cubic Cu (space group Fm-3m), [1-12] step on the (110) surface, no reconstruction, monolayer-high by r2SCAN+rVV10 on rescaled PBEsol geometries (remark: this method missed its lab check; not converged with the slab's thickness or the k-mesh; sensitive to numerical error, as the lowest step costs so little) => ratio of this step's formation energy per unit length to that of the step along [1-10] 5.72